| compound | case | functional | remark | A_iso(¹⁷O) [MHz] | oxygen-17 principal hyperfine parameter A of smallest magnitude [MHz] | ¹⁷O hyperfine principal value (intermediate in magnitude) [MHz] | ¹⁷O hyperfine coupling A_zz (largest-magnitude principal value) [MHz] |
|---|---|---|---|---|---|---|---|
| amorphous InGaZnO4 | O atom (neighbours Ga at 1.81 Å (which has 3 O), Zn at 2.01 Å (4 O), In at 2.11 Å (5 O); 4.11 Å from the defect) at an O vacancy holding one H (charge 0; as H on metal; the missing O was bonded to 1 Ga and 2 Zn; nearest metals Zn at 1.9 Å, Ga at 1.9 Å, Zn at 2.2 Å, Ga at 2.8 Å and Zn at 2.9 Å) | LAK on r2SCAN geometries | not checked against measurements; a learned potential made the glass; the structure isn't a minimum in HSE06; this form is never the stable one in HSE06 | -43.0 | -29.5 | -30.0 | -69.5 |
| amorphous Ga-Zn oxide (Ga:Zn = 5:1) | O atom (neighbours Ga at 1.84 Å (which has 4 O), Ga at 1.87 Å (5 O), Ga at 1.96 Å (3 O); 2.93 Å from the defect) at an O vacancy holding one H (charge 0; as H on metal; the missing O was bonded to 3 Ga; nearest metals Ga at 1.8 Å, Ga at 2.0 Å, Ga at 2.1 Å, Ga at 3.2 Å and Ga at 3.4 Å) | LAK on r2SCAN geometries | not checked against measurements; a learned potential made the glass; it may ionize in a larger cell; this form is never the stable one in HSE06 | -128 | -121 | -122 | -142 |
| amorphous gallium-zinc oxide (1:5 Ga:Zn) | O atom (neighbours Zn at 1.90 Å (which has 4 O), Zn at 1.94 Å (5 O), Zn at 1.97 Å (4 O); 2.48 Å from the defect) at interstitial H (charge 0; as H on metal; nearest metals Zn at 1.7 Å, Zn at 1.8 Å, Zn at 2.4 Å, Zn at 2.7 Å and Zn at 3.4 Å) | HSE06 on r2SCAN geometries | a learned potential made the glass; the structure isn't a minimum in HSE06; this form is never the stable one in HSE06 | -22.0 | 7.4 | 8.1 | -81.4 |
| amorphous Ga2O3 | O atom (neighbours Ga at 1.82 Å (which has 3 O), Ga at 1.85 Å (5 O), Ga at 2.06 Å (5 O); 3.77 Å from the defect) at interstitial H (charge 0; as a hydroxyl; nearest metals Ga at 2.4 Å, Ga at 2.6 Å, Ga at 2.6 Å, Ga at 3.2 Å and Ga at 3.2 Å) | r²SCAN | not checked against measurements; a learned potential made the glass; this form is never the stable one in HSE06 | -68.2 | -58.1 | -58.4 | -88.0 |
| amorphous gallium-zinc oxide (2:1 Ga:Zn) | O atom (neighbours Ga at 1.96 Å (which has 4 O), Ga at 2.00 Å (3 O), Ga at 2.11 Å (4 O), Ga at 2.14 Å (5 O); 3.16 Å from the defect) at an O vacancy holding one H (charge 0; as H on metal; the missing O was bonded to 2 Ga and 2 Zn; nearest metals Zn at 1.7 Å, Ga at 2.1 Å, Zn at 2.4 Å, Ga at 2.5 Å and Ga at 3.5 Å) | LAK on r2SCAN geometries | not checked against measurements; a learned potential made the glass; this form is never the stable one in HSE06 | -150 | -134 | -134 | -181 |
| amorphous gallium-zinc oxide (1:1 Ga:Zn) | O atom (neighbours Ga at 1.86 Å (which has 3 O), Ga at 1.88 Å (4 O), Zn at 1.95 Å (4 O); 3.01 Å from the defect) at an O vacancy (charge +1; the missing O was bonded to 1 Ga and 2 Zn; nearest metals Ga at 1.6 Å, Zn at 1.8 Å, Zn at 2.3 Å, Ga at 3.1 Å and Ga at 3.5 Å) | r²SCAN | not checked against measurements; a learned potential made the glass; this form is never the stable one in HSE06 | -36.2 | -18.4 | -18.6 | -71.7 |
| amorphous indium-gallium oxide (2:1 In:Ga) | O atom (neighbours In at 2.06 Å (which has 5 O), In at 2.20 Å (6 O), In at 2.27 Å (6 O); 3.36 Å from the defect) at an O vacancy (charge +1; the missing O was bonded to 4 In; nearest metals In at 2.1 Å, In at 2.1 Å, In at 2.4 Å, In at 2.4 Å and Ga at 3.8 Å) | r²SCAN | not checked against measurements; a learned potential made the glass; it may ionize in a larger cell | -36.3 | -26.1 | -26.4 | -56.4 |
| amorphous In-Ga-Zn-O (In:Ga:Zn = 1:4:1) | O atom (neighbours Ga at 1.78 Å (which has 3 O), Ga at 1.90 Å (5 O), In at 2.20 Å (5 O); 2.95 Å from the defect) at an O vacancy (charge +1; the missing O was bonded to 1 In and 2 Ga; nearest metals Ga at 1.5 Å, Ga at 1.8 Å, In at 2.2 Å, Ga at 3.4 Å and In at 3.4 Å) | LAK on r2SCAN geometries | not checked against measurements; a learned potential made the glass; this form is never the stable one in HSE06 | -38.4 | -23.7 | -24.1 | -67.3 |
| amorphous In-Ga-Zn-O (In:Ga:Zn = 1:2:1) | O atom (neighbours Ga at 1.87 Å (which has 4 O), Ga at 2.03 Å (6 O), Zn at 2.11 Å (4 O), In at 2.28 Å (4 O); 4.24 Å from the defect) at an O vacancy holding one H (charge 0; as H on metal; the missing O was bonded to 1 In and 2 Ga; nearest metals Ga at 1.9 Å, In at 2.6 Å, Ga at 2.7 Å, In at 3.0 Å and In at 3.6 Å) | LAK on r2SCAN geometries | not checked against measurements; a learned potential made the glass; this form is never the stable one in HSE06 | -62.1 | -49.7 | -50.0 | -86.5 |
| amorphous gallium-zinc oxide (1:2 Ga:Zn) | O atom (neighbours Ga at 1.81 Å (which has 4 O), Ga at 1.88 Å (3 O), Zn at 1.93 Å (4 O); 2.65 Å from the defect) at an O vacancy (charge +1; the missing O was bonded to 2 Ga and 2 Zn; nearest metals Ga at 1.7 Å, Zn at 2.4 Å, Zn at 2.7 Å, Ga at 2.9 Å and Zn at 3.3 Å) | HSE06 on r2SCAN geometries | not checked against measurements; a learned potential made the glass; it may ionize in a larger cell; this form is never the stable one in HSE06 | -79.0 | -67.0 | -67.0 | -103 |
| amorphous In-Ga-Zn-O (In:Ga:Zn = 5:1:6) | O atom (neighbours In at 2.05 Å (which has 3 O), In at 2.10 Å (6 O), In at 2.19 Å (6 O); 3.58 Å from the defect) at an O vacancy holding one H (charge 0; as H on metal; the missing O was bonded to 2 In and 2 Zn; nearest metals In at 2.0 Å, Zn at 2.0 Å, In at 2.2 Å, Zn at 2.7 Å and Ga at 3.6 Å) | r²SCAN | not checked against measurements; a learned potential made the glass; this form is never the stable one in HSE06 | -35.9 | -22.7 | -23.1 | -62.0 |
| amorphous In-Ga-Zn-O (In:Ga:Zn = 2:3:1) | O atom (neighbours Ga at 1.84 Å (which has 4 O), Ga at 1.90 Å (5 O), Ga at 2.16 Å (4 O), Ga at 2.25 Å (5 O); 2.34 Å from the defect) at an O vacancy (charge +1; the missing O was bonded to 1 In, 2 Ga and 1 Zn; nearest metals Ga at 1.8 Å, Ga at 2.3 Å, In at 2.3 Å, Zn at 2.8 Å and Ga at 3.4 Å) | r²SCAN | not checked against measurements; a learned potential made the glass; this form is never the stable one in HSE06 | -49.3 | -40.2 | -40.5 | -67.4 |
| amorphous In-Ga-Zn-O (In:Ga:Zn = 4:2:3) | O atom (neighbours Zn at 1.99 Å (which has 4 O), In at 2.06 Å (4 O), In at 2.18 Å (6 O), In at 2.18 Å (6 O); 3.22 Å from the defect) at an O vacancy (charge +1; the missing O was bonded to 3 In and 1 Zn; nearest metals Zn at 2.0 Å, In at 2.1 Å, In at 2.6 Å, In at 3.1 Å and Zn at 3.6 Å) | r²SCAN | not checked against measurements; a learned potential made the glass; it may ionize in a larger cell; this form is never the stable one in HSE06 | -37.3 | -30.3 | -30.6 | -50.8 |
| amorphous In-Ga-Zn-O (In:Ga:Zn = 1:3:2) | O atom (neighbours Ga at 1.90 Å (which has 3 O), Ga at 1.92 Å (5 O), Zn at 2.04 Å (4 O); 3.08 Å from the defect) at an O vacancy holding one H (charge 0; as H on metal; the missing O was bonded to 2 Ga and 1 Zn; nearest metals Ga at 1.6 Å, Ga at 1.9 Å, Zn at 2.2 Å, Ga at 3.2 Å and Ga at 3.3 Å) | HSE06 on r2SCAN geometries | not checked against measurements; a learned potential made the glass; this form is never the stable one in HSE06 | -48.8 | -32.1 | -32.2 | -82.2 |
| amorphous In-Ga-Zn-O (In:Ga:Zn = 1:3:6) | O atom (neighbours Ga at 1.85 Å (which has 3 O), Ga at 1.85 Å (4 O), Zn at 2.05 Å (4 O); 2.96 Å from the defect) at an O vacancy (charge +1; the missing O was bonded to 2 Ga and 2 Zn; nearest metals Ga at 1.8 Å, Zn at 1.9 Å, Ga at 2.4 Å, Zn at 2.4 Å and Ga at 3.5 Å) | HSE06 on r2SCAN geometries | not checked against measurements; a learned potential made the glass; this form is never the stable one in HSE06 | -54.1 | -41.8 | -42.6 | -77.8 |
| amorphous indium-gallium oxide (1:5 In:Ga) | O atom (neighbours Ga at 1.84 Å (which has 3 O), Ga at 1.88 Å (4 O), In at 2.20 Å (5 O); 2.05 Å from the defect) at an O vacancy (charge +1; the missing O was bonded to 1 In and 2 Ga; nearest metals Ga at 1.5 Å, Ga at 2.0 Å, In at 2.5 Å, Ga at 3.3 Å and Ga at 3.6 Å) | r²SCAN | not checked against measurements; a learned potential made the glass; this form is never the stable one in HSE06 | -60.2 | -44.5 | -45.5 | -90.8 |
| amorphous In-Ga-Zn-O (In:Ga:Zn = 4:1:1) | O atom (neighbours Ga at 1.85 Å (which has 4 O), Zn at 2.00 Å (5 O), In at 2.24 Å (5 O); 2.35 Å from the defect) at an O vacancy holding one H (charge 0; as H on metal; the missing O was bonded to 3 In and 1 Ga; nearest metals In at 1.8 Å, In at 1.9 Å, In at 2.5 Å, In at 3.3 Å and In at 3.4 Å) | LAK on r2SCAN geometries | not checked against measurements; a learned potential made the glass; it may ionize in a larger cell; this form is never the stable one in HSE06 | -62.4 | -51.1 | -51.3 | -85.0 |
| amorphous indium-gallium oxide (1:2 In:Ga) | O atom (neighbours Ga at 1.82 Å (which has 4 O), Ga at 1.88 Å (4 O), In at 2.15 Å (4 O); 2.87 Å from the defect) at an O vacancy (charge +1; the missing O was bonded to 1 In and 3 Ga; nearest metals In at 2.0 Å, Ga at 2.1 Å, Ga at 2.2 Å, Ga at 2.4 Å and Ga at 3.1 Å) | HSE06 on r2SCAN geometries | not checked against measurements; a learned potential made the glass; this form is never the stable one in HSE06 | -118 | -105 | -106 | -142 |
| amorphous In-Zn oxide (In:Zn = 1:2) | O atom (neighbours Zn at 1.93 Å (which has 4 O), Zn at 1.93 Å (3 O), Zn at 1.95 Å (4 O), Zn at 2.06 Å (4 O); 3.12 Å from the defect) at an O vacancy (charge +1; the missing O was bonded to 1 In and 2 Zn; nearest metals Zn at 1.9 Å, Zn at 1.9 Å, In at 2.1 Å, Zn at 3.3 Å and Zn at 3.4 Å) | LAK on r2SCAN geometries | not checked against measurements; a learned potential made the glass; this form is never the stable one in HSE06 | -31.4 | -21.9 | -22.0 | -50.2 |
| amorphous In-Ga-Zn-O (In:Ga:Zn = 3:2:1) | O atom (neighbours Ga at 1.86 Å (which has 3 O), Ga at 2.08 Å (6 O), In at 2.16 Å (4 O), In at 2.32 Å (6 O); 3.22 Å from the defect) at an O vacancy holding one H (charge 0; as H on metal; the missing O was bonded to 1 In, 2 Ga and 1 Zn; nearest metals In at 1.8 Å, Ga at 2.0 Å, Zn at 2.2 Å, Ga at 2.5 Å and Ga at 3.5 Å) | r²SCAN | not checked against measurements; a learned potential made the glass; it may ionize in a larger cell; this form is never the stable one in HSE06 | -48.1 | -37.3 | -37.7 | -69.3 |
| amorphous In-Ga-Zn oxide (In:Ga:Zn = 2:1:3) | O atom (neighbours Zn at 1.91 Å (which has 3 O), Zn at 1.92 Å (5 O), Zn at 1.96 Å (5 O), Zn at 2.36 Å (4 O); 2.6 Å from the defect) at interstitial H (charge 0; as H on metal; nearest metals Zn at 1.7 Å, Zn at 1.8 Å, Zn at 2.1 Å, Zn at 3.5 Å and Ga at 3.5 Å) | r²SCAN | a learned potential made the glass; the structure isn't a minimum in HSE06; this form is never the stable one in HSE06 | -20.0 | -0.1 | -0.2 | -59.6 |
| amorphous indium-zinc oxide (2:1 In:Zn) | O atom (neighbours In at 2.12 Å (which has 5 O), In at 2.16 Å (5 O), In at 2.20 Å (4 O), In at 2.30 Å (6 O); 2.41 Å from the defect) at an O vacancy (charge +1; the missing O was bonded to 3 In and 1 Zn; nearest metals In at 1.8 Å, In at 2.2 Å, Zn at 2.2 Å, In at 2.8 Å and In at 3.6 Å) | LAK on r2SCAN geometries | not checked against measurements; a learned potential made the glass; it may ionize in a larger cell; this form is never the stable one in HSE06 | -66.2 | -57.5 | -57.7 | -83.4 |
| amorphous In-Ga-Zn-O (In:Ga:Zn = 10:1:1) | O atom (neighbours Ga at 1.91 Å (which has 4 O), In at 2.12 Å (5 O), In at 2.19 Å (5 O); H at 2.20 Å; 2.2 Å from the defect) at interstitial H (charge 0; as H on metal; nearest metals Zn at 1.7 Å, In at 2.2 Å, In at 2.8 Å, In at 3.0 Å and Ga at 3.2 Å) | HSE06 on r2SCAN geometries | a learned potential made the glass; the structure isn't a minimum in HSE06; this form is never the stable one in HSE06 | -51.0 | -24.0 | -26.0 | -103 |
| amorphous In-Ga-Zn oxide (In:Ga:Zn = 1:1:2) | O atom (neighbours Ga at 1.83 Å (which has 3 O), Zn at 1.95 Å (4 O), Zn at 1.97 Å (4 O); 2.77 Å from the defect) at an O vacancy (charge +1; the missing O was bonded to 1 In, 1 Ga and 2 Zn; nearest metals Ga at 1.9 Å, Zn at 1.9 Å, In at 2.1 Å, Zn at 2.4 Å and In at 3.3 Å) | HSE06 on r2SCAN geometries | not checked against measurements; a learned potential made the glass; it may ionize in a larger cell; this form is never the stable one in HSE06 | -49.3 | -37.3 | -37.6 | -72.9 |
| amorphous indium-zinc oxide (1:5 In:Zn) | O atom (neighbours Zn at 1.97 Å (which has 4 O), In at 2.13 Å (4 O), Zn at 2.23 Å (5 O), In at 2.23 Å (4 O); 2.23 Å from the defect) at an O vacancy (charge +1; the missing O was bonded to 3 In; nearest metals In at 2.0 Å, In at 2.0 Å, In at 2.2 Å, Zn at 3.2 Å and Zn at 3.2 Å) | r²SCAN | not checked against measurements; a learned potential made the glass; it may ionize in a larger cell; this form is never the stable one in HSE06 | -60.7 | -48.8 | -49.8 | -83.5 |
| amorphous In-Ga-Zn-O (In:Ga:Zn = 3:1:1) | O atom (neighbours Zn at 1.95 Å (which has 4 O), In at 2.04 Å (4 O), In at 2.11 Å (6 O); 3.3 Å from the defect) at an O vacancy (charge +1; the missing O was bonded to 2 In and 1 Ga; nearest metals Ga at 1.8 Å, In at 2.0 Å, In at 2.9 Å, In at 3.3 Å and Zn at 3.3 Å) | HSE06 on r2SCAN geometries | not checked against measurements; a learned potential made the glass; this form is never the stable one in HSE06 | -36.9 | -28.5 | -28.6 | -53.5 |
| amorphous indium-gallium oxide (1:1 In:Ga) | O atom (neighbours Ga at 1.92 Å (which has 4 O), Ga at 1.97 Å (4 O), In at 2.26 Å (4 O); 2.54 Å from the defect) at an O vacancy (charge +1; the missing O was bonded to 3 In and 1 Ga; nearest metals In at 1.9 Å, In at 2.1 Å, Ga at 2.4 Å, In at 2.6 Å and In at 3.8 Å) | r²SCAN | not checked against measurements; a learned potential made the glass; this form is never the stable one in HSE06 | -52.6 | -42.2 | -42.3 | -73.3 |
| amorphous In-Ga-Zn-O (In:Ga:Zn = 2:1:2) | O atom (neighbours Ga at 1.88 Å (which has 3 O), Ga at 1.88 Å (5 O), Zn at 2.32 Å (5 O), In at 2.51 Å (5 O); 3.17 Å from the defect) at an O vacancy (charge +1; the missing O was bonded to 1 In and 2 Ga; nearest metals Ga at 1.6 Å, Ga at 2.0 Å, In at 2.5 Å, Zn at 3.4 Å and Zn at 3.5 Å) | HSE06 on r2SCAN geometries | not checked against measurements; a learned potential made the glass; the structure isn't a minimum in HSE06; it may ionize in a larger cell; this form is never the stable one in HSE06 | -33.6 | -22.7 | -23.2 | -54.8 |